Within PBEsol, Al6CoGe2 (P-62m, hexagonal) is found to have a formation energy of -0.19 eV per atom.
Al4IrRh (C2/m, monoclinic) was studied in PBEsol, where its formation energy equals -0.76 eV per atom.